DFT results

| Formula | Space group | Case | Method | Remark | Result |
|---|---|---|---|---|---|
| CHCHCHCHCH adsorbed at the (011) face of PtSi with Si termination (axis convention b < a < c) | - | - | RPBE//rev-vdW-DF2 | the same calculation in rev-vdW-DF2 missed its lab check | formation energy w.r.t. CH₄(g) + H₂(g) 6.46 eV |
| the (11-25) twin boundary in WC-type WC | - | - | GGA-PBEsol | not checked against measurements | γGB 3.976 J/m² |
| Si | Fd3̄m, no. 227 | potassium interstitial at the Lomer edge dislocation, Burgers vector 1/2⟨110⟩, line along ⟨110⟩, glide plane (001), core structure: 5/7 ring, one defect per 15.4 Å of line | r²SCAN | this method missed its lab check; the crystal between the cell's cores is strongly sheared | defect–dislocation binding energy at EF = EV + 0.21 eV, positive for attraction 3.63 eV; defect–dislocation binding energy at EF = EV + 0.54 eV, positive for attraction 3.63 eV |
| Ru (0001), bare | - | tetrakis(tert-butoxo)hafnium adsorbed on a full inhibitor layer of (dimethylamino)trimethylsilane (bound by SiMe3(NMe2) → SiC5H14N* + ½ H2; 1.9 per nm²), less one molecule per cell,, 1.57 nm² cell, gas at 10 Pa | transition-state theory on optB88-vdW//r²SCAN+rVV10 | not checked against measurements; the inhibitors move aside, over an unknown barrier; with estimated vibrations | log10 of the equilibrium fractional coverage by the intact molecule at 250 °C, ignoring reactions -3.4 |
| gaseous Nb(OH)2 | - | name: dihydroxoniobium | binary-encounter-Bethe (BEB) theory on Hartree-Fock orbitals with an ωB97M-V threshold | not checked against measurements; Hartree-Fock's electronic state may differ from DFT's | total electron ionization cross section at 8 eV 0.200 Å²; total electron ionization cross section at 10 eV 0.676 Å²; total electron ionization cross section at 12 eV 1.25 Å²; total electron ionization cross section at 15 eV 2.25 Å²; total electron ionization cross section at 20 eV 4.01 Å²; total electron ionization cross section at 30 eV 6.38 Å² |
| amorphous In-Ga-Zn oxide (In:Ga:Zn = 1:4:1) | - | O atom (neighbours Ga at 1.83 Å (which has 4 O), Zn at 1.95 Å (4 O), Ga at 1.96 Å (3 O); 2.96 Å from the defect) at an O vacancy holding one H (charge -1; as H on metal; the missing O was bonded to 1 In and 2 Ga; nearest metals Ga at 1.5 Å, In at 1.6 Å, Ga at 2.3 Å, Ga at 3.3 Å and Zn at 3.6 Å) | r²SCAN ΔSCF | not checked against measurements; a learned potential made the glass; metals trap two of the electrons, and in HSE06 such forms are almost never as stable as charge +1; without the cell's charged background, about 0.2 eV higher per unit of positive charge | XPS chemical shift ΔEb of the O 1s level relative to its mean in the defect-free film 0.26 eV |
| single Li atom on a free-standing 1H-MoS₂ sheet one layer thick, with one S vacancy on its upper face, stretched 4% biaxially | - | where it lands from above | r²SCAN+rVV10 | this method missed its lab check | height relative to the layer mid-plane (negative below) 2.38 angstrom |
| amorphous In-Zn-O with In:Zn = 2:1 | - | In atom (bonded to 6 O; 3.25 Å from the defect) at an O vacancy (charge +2; the missing O was bonded to 3 In; nearest metals In at 2.2 Å, In at 2.2 Å, In at 2.8 Å, In at 3.3 Å and In at 3.6 Å) | r²SCAN | such values missed their lab check, which had only other elements; a learned potential made the glass; includes a lasting rearrangement of the glass | ¹¹⁵In NMR quadrupolar coupling parameter C_Q -229 MHz; electric field gradient asymmetry parameter 0.18 |
| a parallel bilayer of MoSe2 on WSe2 in AbA BcB stacking | - | sites lettered from the bottom, anions in capitals, strained to a common lattice, doped by two symmetric gates, carriers at 300 K, atoms held fixed, steps are vacuum above minus below, each extrapolated to the plane midway between the outermost atoms | rev-vdW-DF2 | the same calculation in r2SCAN+rVV10 missed its lab check | electrostatic potential difference across the stack at an electron concentration of 3×10¹³ cm⁻² -156.4 mV |
| amorphous phase of In-Ga-Zn-O with 1:3:6 cation stoichiometry | - | In atom (neighbours O at 2.05, 2.12, 2.15, 2.25 and 2.27 Å; nearest metal Zn at 3.01 Å; 2.6 Å from the defect) at an O vacancy (charge +1; the missing O was bonded to 3 In and 1 Zn; nearest metals In at 2.3 Å, Zn at 2.5 Å, In at 2.5 Å, In at 2.6 Å and In at 3.0 Å) | r²SCAN | not checked against measurements; a learned potential made the glass; it may ionize in a larger cell; this method's Ga and In couplings were 30 to 70% too small in two measured radicals; the isotropic part lacks core polarization; this form is never the stable one in HSE06 | Fermi contact term for ¹¹⁵In 381 MHz; principal ¹¹⁵In hyperfine coupling constant of least magnitude 373 MHz; intermediate-magnitude principal value of the ¹¹⁵In hyperfine tensor 375 MHz; principal value of A(¹¹⁵In) with the largest magnitude 394 MHz |
| V_N near the interfaces of SiO₂ on polar-terminated GaN | - | 3.9 Å into the GaN from interface 1, the Ga face, (0001), of GaN against SiO2, at a site bonded to 4 Ga | HSE | one site in one model; shallow levels aren't counted | lowest-energy charge state with the Fermi level at the GaN valence band edge 3 e; q(EF = E_CBM), GaN -1 e |
| amorphous phase of In-Ga-Zn-O with 2:1:2 cation stoichiometry | - | O atom (neighbours Ga at 1.87 Å (which has 4 O), Zn at 2.07 Å (5 O), Zn at 2.10 Å (4 O), In at 2.36 Å (5 O); 3.22 Å from the defect) at an O vacancy holding two H (charge 0; as two H on metals; the missing O was bonded to 3 In and 1 Ga; nearest metals Ga at 1.9 Å, In at 2.3 Å, In at 2.6 Å, In at 2.6 Å and Ga at 3.3 Å) | r²SCAN | not checked against measurements; a learned potential made the glass; with the core hole its sign may differ | initial-state O 1s core-level shift (CLS) from the mean O binding energy in the defect-free film -0.01 eV; initial-state contribution to the O 1s binding energy shift, referenced to the same atom with no defect present 0.51 eV |
| monoclinic (P21/c) Hf0.5Zr0.5O2 with Lu on 12.5% of the cation sites and Nb on 12.5% of the cation sites | - | stress-free, one quasi-random Hf12Zr12Lu4Nb4O64 cell | HSE06 on r²SCAN+rVV10 geometries | not checked against measurements | energy relative to the polar orthorhombic Pca2_1 phase -51.3 meV per formula unit |
| [Bi(NH₃)₄(H₂O)₄]³⁺(aq) | - | distorted dodecahedral, singlet | ωB97M-V/SMD//B3LYP-D4 with no outer waters | - | IAO-derived charge on the bismuth atom 1.67 e; average IAO charge per NH3 ligand 0.25 e; mean q_IAO per H₂O ligand 0.08 e; net atomic charge of the most positive H from IAO population analysis 0.429 e |
| β-N₄Si₃ | - | Si-site Sc, in its lowest form at each charge | DD-r²SCAN | the supercell may bias an open shell's anisotropy; not checked against measurements | strain derivative of the formation energy in charge state 0 under tensile biaxial strain in the (001) plane -329 meV/%; rate of change of the formation energy with uniaxial-stress tensile strain along [100], q = 0, lowest value over orientations -160 meV/%; rate of change of the formation energy with uniaxial-stress tensile strain along [100], q = 0, highest value over orientations -46 meV/% |
| Sc-doped polar orthorhombic Hf₀.₅Zr₀.₅O₂ (Pca2₁) with Sc on 6.25% of cation sites and charge-compensating vacancies on 1.56% of O sites | - | (111) film at +1% biaxial strain, one quasi-random Hf15Zr15Sc2O63 cell, uniform polarization reversal with oxygen crossing the cation planes, through Pbcm | GGA-PBEsol | not checked against measurements | energy barrier to polarisation reversal, ΔEb 155.8 meV per formula unit; E_reversed − E_initial (dopants fixed in place) -0.9 meV per formula unit; Ps = ΔP/2 along the c axis 67.7 μC/cm² |
| bare rutile SnO2(110) | - | ordered monolayer of the thiol C12H26S (R-SH → RS* + H*, R = dodecyl, H* on a surface anion), 2.33 molecules per nm², 1 per cell | optB88-vdW on rev-vdW-DF2 geometries | not checked against measurements; sensitive to the slab's thickness | SAM formation energy per molecule vs the unfunctionalized surface and gas-phase precursor (negative if exothermic) -3.31 eV |
| ZrO₂ in the antipolar Pbca structure, dual-substituted on the cation sublattice with 12.5% Al and 12.5% Nb | - | stress-free, one quasi-random Zr24Al4Nb4O64 cell | r²SCAN+rVV10 | not checked against measurements | shortest edge length of the pseudo-cubic unit cell 4.964 angstrom; median of the three pseudocubic lattice parameters 5.036 angstrom; longest pseudocubic lattice parameter 5.190 angstrom |
| rhombohedral AlLaO₃ | R3̄c, no. 167 | pair made of a vacant La site and a vacant O site, in its lowest form at each charge | HSE | rough, as the host's stress is far from linear; the supercell may bias an open shell's anisotropy; depends on the cell's size; a charge isn't stable at this strain; not checked against measurements | (+1/0) charge transition level above the VBM at +1.5% hydrostatic volume change 0.615 eV; ε(+1/0) − E_VBM for the lowest-energy orientation under [100] uniaxial stress at -1% strain 0.468 eV |
| h-BN-like GaN with 16.7% La substitution on the cation sublattice, layers constrained to be planar | - | clamped to the wurtzite phase's (0001) plane at +2% biaxial strain, one quasi-random Ga40La8N48 cell | r²SCAN+rVV10 | - | V/N_cation 25.75 Å³; c/a ratio 1.541; (σxx + σyy)/2 with z along the plane normal, tensile positive -3.8 GPa |
| dissociative ionization of gaseous SeO₂Br₂ by electron impact to give rearranged SeO₂Br⁺, neutral Br and 2 outgoing electrons | - | - | CCSD(T)//ωB97X-D3(BJ) | not checked against measurements | thermochemical threshold at 0 K 10.44 eV |
| the gas-phase dissociation BMe2(NMe3) → BMe(NMe3) + CH3 | - | - | PBE0-D3(BJ)//ωB97X-D3(BJ) | not checked against measurements | BDE(0 K) 3.86 eV |
| AlH(N(CH₃)₃)* dissociation to Al(N(CH₃)₃)* and H* on the Pt(111) surface | - | - | r²SCAN+rVV10//rev-vdW-DF2 | this method puts whole depositions too far uphill; a pose with a barely broken bond is lower | ΔE_rxn (species adsorbed separately) -0.97 eV |
| CaPdAl | Pbcm | r2SCAN structure, axes c < a < b | LAK | - | mean Fermi velocity vF 6.22 ×10⁵ m/s |
| dissociation of adsorbed CH₃N(C)CH₂CH₂NCH₂ into adsorbed CH₃N(C)CH₂CH₂NCH and H on the Al/Ni-terminated NiAl(110) surface | - | - | rev-vdW-DF2 | not checked against measurements | ΔE_rxn (species adsorbed separately) -0.04 eV |
| F on O's site in amorphous In-Zn oxide (In:Zn = 1:3) | - | at an O site originally bonded to In at 2.08 Å, In at 2.11 Å, Zn at 2.15 Å, In at 2.35 Å, Fermi level at the conduction band minimum, against ½F2 and ½O2 | HISS | a learned potential made the glass; not checked against measurements; one site in one model | formation energy of the defect in the +1 charge state -1.09 eV; formation energy of the defect in the -1 charge state 1.91 eV |
| EtOH adsorbed on Ge(100)-(2×1), with one Cl on each dimer atom | - | coverage 0.78 per nm², intact | HSE06-D3//r²SCAN+rVV10 | not checked against measurements | electronic adsorption energy ΔE_ads, exothermic negative -0.35 eV |
| pristine (010) facet of Pnma NiSi (smallest lattice constant b) | - | surface Ni atom (bonded to 4 Si, and to C of the adsorbate; 0.2 Å above the adsorbate-free surface's top heavy atom) beside intact adsorbed Mo(CO)6, coverage 0.89 per nm² | RPBE ΔSCF on r²SCAN+rVV10 geometries | its lab check passed, but had no case like this; the thin slab distorts; the surface is metastable, as it has a lower form; at best metastable, as a reacted form is lower; a bond of the surface opens | Ni 2p3/2 binding energy shift relative to the substrate peak -0.03 eV |
| Mn-on-Mo substitutional defect at a C11b MoSi₂ (112)/[11̄0] symmetric tilt boundary | - | 2.44 solute atoms per nm² | r²SCAN + Landauer transport | this method missed its lab check on pure metals' clean boundaries; what a magnetic solute adds depends strongly on the functional; the functionals differ on the solute's moment; may not be converged; sensitive to the cell, as the crystal has few channels | RA_↑ 74.4 fΩ m²; spin-resolved specific resistance (spin down) 31.9 fΩ m² |
| α-cristobalite SiO₂(101) surface with a coverage of 4.9 F/nm² | - | etch step (*O)SiF3 + H(g) → *OH + SiF3(g) (H• breaking the last Si-O back bond, from the O side; once the site has reacted with 2 HF), 1.63 nm² cell | r²SCAN+rVV10 | - | highest occupied orbital energy of the initial slab on the absolute vacuum scale -9.16 eV; E_LUMO (slab, before reaction, vs. vacuum) -2.26 eV; dipole change Δμ per cell along the outward surface normal (TS minus starting surface) -0.06 e Å |
| gaseous GeF4(NMe3) | - | name: tetrafluoro(trimethylamine)germanium | ωB97X-D3(BJ) | - | zero point energy (ZPE) 3.682 eV |
| ZnInGaO4 | R3m | Er on Ga's site, ordered model, neutral, 1e20 defects/cm³, averaged over directions | PBEsol (partly with r²SCAN force constants) + T-matrix and Boltzmann transport | the same calculation in r2SCAN missed its lab check; the real, disordered material conducts heat much less well; probably a little high, from the phonon mesh | κL reduction at 300 K 18 %; 300 K thermal resistivity rise due to defects 9.4 m K/kW |